compound & symmetry & case & method & remark & result \\
\hline
(110) face of zinc-blende ZnS covered with one H2S per outermost zinc atom, with one in three molecules dissociated into SH and H & - & band of the S-H stretch of hydrogen-bonded SH2 bonded to Zn (the higher in wavenumber of 2 such; one mode per cell) at the reacting site before the step S-H* + MoO2Cl2 → S-MoO2Cl* + HCl, computational cell 1.2 nm² in area & r2SCAN+rVV10 & not checked against measurements & out-of-plane IR intensity per cell 37 km/mol \\
transition state of the gas-phase ligand exchange Cu(acac)2 + SiCl4 → Cu(acac)Cl + SiCl3OC(CH3)(CHC(CH3)(O)) & - & doublet path, step 1 of 2; acac: acetylacetonate & ωB97X-D3(BJ) & - & magnitude of ν_imag 48 cm^-1; sum of Hirshfeld atomic charges Σq over the fragment from reactant 1 0.25 e; net spin population on the first reactant fragment 0.94 \\
C & Fd-3m & Al on C's site next to B on C's site, charge +1, spin 1/2, about Cs symmetry, nucleus: C with 4 C at 1.50 to 1.56 Å, 1.5 Å from the atom with the most spin, mean of 2 alike & r2SCAN on HSE06 geometries & probably depends on the cell's size & atomic spin population (Voronoi partitioning) 0.014 electrons \\
amorphous indium-gallium oxide (2:1 In:Ga) & - & O atom (bonded to 2 In and 1 Ga; 2.75 Å from the defect) at interstitial H (charge -1; as H on metal; nearest metals Ga at 1.7 Å, In at 1.9 Å, Ga at 3.0 Å, In at 3.2 Å and In at 3.4 Å) & HSE06 on r2SCAN geometries & such values missed their lab check; a learned potential made the glass; the structure isn't a minimum in HSE06; usually not the lowest form at this charge & ¹⁷O quadrupole coupling C_Q (eQV_zz/h) 5.92 MHz \\
isolated Sb atom on bare Si(100) with tilted surface dimers in p(2×2) order & - & - & transition-state theory on r2SCAN+rVV10 & this method missed its lab check on barriers; the adatom is metastable, as it's lower once it enters or rearranges the surface; may depend on the cell and k-mesh & hop frequency per pathway in the easiest direction at 25 °C 43000 s⁻¹; hop frequency per pathway in the easiest direction at 100 °C 1.5e+06 s⁻¹; hop frequency per pathway in the easiest direction at 250 °C 8.1e+07 s⁻¹; hop frequency per pathway in the easiest direction at 400 °C 7.5e+08 s⁻¹ \\
hexagonal gallium nitride & - & manganese-for-gallium substitution neighboring a nitrogen interstitial (Mn_Ga–N_i), charge 0, spin 5/2, about C1 symmetry, nucleus: Ga with 4 N at 1.92 to 1.96 Å, 3.13 Å from the atom with the most spin & r2SCAN on HSE06 geometries & a state with opposed spins is lower; not HSE06's ground state & atomic spin population (Voronoi partitioning) 0.010 electrons \\
monoclinic HfO2 & P21/c & La on Hf's site next to Ta on Hf's site, charge -1, spin 1/2, about C1 symmetry, nucleus: Hf with 7 O at 2.04 to 2.24 Å, 3.5 Å from the atom with the most spin & PBEsol on HSE06 geometries & hardly checked against measurements for such a metal; the isotropic part lacks core polarization & isotropic hyperfine coupling constant of ¹⁷⁷Hf 4.38 MHz; ¹⁷⁷Hf anisotropic hyperfine parameter b (A∥ = a + 2b) -0.22 MHz \\
amorphous In-Ga-Zn oxide (In:Ga:Zn = 2:1:2) & - & Ga atom (neighbours O at 1.83, 1.87 and 1.88 Å; H at 1.61 Å; nearest metal In at 3.01 Å; 1.61 Å from the defect) at an O vacancy holding one H (charge 0; as H on metal; the missing O was bonded to 2 Ga and 1 Zn; nearest metals Ga at 1.7 Å, Zn at 1.9 Å, Ga at 2.3 Å, Zn at 3.0 Å and In at 3.4 Å) & LAK on r2SCAN geometries & a learned potential made the glass; it may ionize in a larger cell; this form is never the stable one in HSE06 & integrated s spin density within the atom's PAW sphere -0.002 electrons; l = 1 projected spin population in the atom's PAW augmentation sphere 0.003 electrons; d component of the site-projected spin magnetisation (PAW sphere) 0.007 electrons \\
clean anatase TiO2(101) surface & - & N atom (in C2H6N; bonded to 2 C, and to Ti of the surface) of the adsorbed product of the step Ta(NMe2)5 → Ta(NMe2)4* + NMe2*, 0.86 nm⁻² coverage & r2SCAN on r2SCAN+rVV10 geometries & the product may have lower forms & Q_Bader of N (ground state) -1.20 e; net Bader charge of the core-ionized nitrogen atom, core-hole charge included -1.18 e; Bader electrons gained by the adsorbate upon core-hole creation (overestimates the charge transfer) 0.39 \\
H3O⁺-assisted cleavage of the Si–O bond by HF in water for the Si(GeH3)3-OH cluster model of SiGe & - & 3 additional explicit water molecules, 1 M preassociated etchant, associative pathway & ωB97M-V/C-PCM//B3LYP-D4 & this method missed its lab check & relative Gibbs energy of the pre-reactive complex (25 °C, separated reactants as zero) 31.8 kJ/mol; G(TS1) − G(separated reactants) for Si–F bond formation with H transfer at 25 °C 50.9 kJ/mol; ΔG of the adduct intermediate with respect to the separate reactants at 25 °C 56.1 kJ/mol; Gibbs free energy of the product complex relative to the separated reactants at 25 °C 5.7 kJ/mol \\
Ga vacancy near the interface of a HfO2 layer on a GaAs(110) substrate & - & 3.3 Å into the GaAs from interface 2, the lower (110) face of GaAs against HfO2, at a site bonded to 4 As, Fermi level at the VBM of GaAs, against α-Ga & DFT-HSE06 & one site in one model; the defect moves or rebonds away from this site; not converged with the cell's size; a hybrid's energy for a metal is a doubtful reference; not checked against measurements & formation energy of the defect with charge q = +3 2.60 eV \\
gas-phase ligand exchange Cu(dmap)2 + AlCl3 → Cu(dmap)Cl + Al(dmap)Cl2 & - & dmap: 1-dimethylamino-2-propoxide & PBE0-D3(BJ)//ωB97X-D3(BJ) & not checked against measurements & H(TS) − H(separated reactants) at 298 K on the doublet (S = 1/2) surface -116.5 kJ/mol \\
O vacancy near the o-HfO2(100)/a-SiO2 interface & - & 1.9 Å into the amorphous SiO2 from interface 1, total charge 0, reaction: Si-Si + H2 → Si-H + H-Si & RPBE & one path at one site in one model; may include a change elsewhere in the stack; not checked against measurements & ΔEIS vs. neutral site + H2(g) 0.50 eV; apparent activation energy relative to the separated neutral site and gas-phase H2 3.00 eV \\
SnF4 surface with (001) orientation & - & reaction Sn* + 4 F* + 4 HI(g) → Sn vacancy + SnI4(g) + 4 HF(g) at a top Sn atom (originally bonded to 6 F), periodic surface cell, 1.65 nm² in area & r2SCAN+rVV10 & this method missed its lab check on which materials etch & net reaction energy per atom removed 2.03 eV \\
hydroxyl-covered wurtzite-type ZnO(0001) bearing 5.6 bridge-bonded OH groups per square nanometer & - & surface Zn atom (bonded to H and 3 O; 1.1 Å below the adsorbate-free surface's top heavy atom) beside intact adsorbed SiH4, 0.92 nm⁻² coverage & r2SCAN ΔSCF on r2SCAN+rVV10 geometries & its lab check passed, but had no case like this; the slab has an unscreened polarization field; the slab's own field lowers the top's lines by roughly 0.2 eV against the substrate's; its calibration, in a metal, may not carry over; at best metastable, as a reacted form is lower; a bond of the surface opens & Zn 2p3/2 core ionization energy (relative to the vacuum level of the surface with no adsorbate, calibrated using one experimental peak) 1024.26 eV \\
aqueous [Ru(C2H4NO2)2(H2O)2] & - & octahedral, singlet, ligand bound by 2 amine N and 2 carboxyl O; ligand, in any protonation state: glycinate & ωB97M-V/SMD//B3LYP-D4 with no outer waters & - & lowest Wiberg bond order from Ru to the ligand's amine N 0.38; maximum Ru–N_amine Wiberg bond order to the ligand 0.43; smallest Wiberg index between ruthenium and a coordinated carboxyl oxygen 0.30; largest Wiberg index of the Ru–O bonds to carboxyl donor atoms 0.36; WBI_min(Ru–OH2) 0.22; greatest Ru–Ow Wiberg index among the water ligands 0.24 \\